## hexagonal GaN, Se(N), charge state +1
PBEsol (partly with r²SCAN force constants) + T-matrix results
remark: not checked against measurements; the defect's scattering is probably a little low; a charged defect's resonance can depend on the cell's size
lowest resonant phonon-scattering frequency, sharp or broad, from the scattering phase shifts: 3.2 THz

## 3C-SiC, P(i), charge state +5
r²SCAN + T-matrix results
remark: not checked against measurements; the defect's scattering is probably a little low; a charged defect's resonance can depend on the cell's size
lowest resonant phonon-scattering frequency, sharp or broad, from the scattering phase shifts: 7.7 THz

## Mg1 O1 [#225], Fe(i), charge state +3, 5 unpaired electrons
PBEsol (partly with r²SCAN force constants) + T-matrix results
remark: not checked against measurements; the defect's scattering is probably a little low; a charged defect's resonance can depend on the cell's size; leaves out scattering by the defect's spin or reorientation
lowest resonant phonon-scattering frequency, sharp or broad, from the scattering phase shifts: 2.8 THz

## c-BP, Cl(P), charge state +2
HSE06 (partly with r²SCAN force constants) + T-matrix results
remark: not checked against measurements; from a small supercell, whose images affect the defect strongly
lowest resonant phonon-scattering frequency, sharp or broad, from the scattering phase shifts: 4.3 THz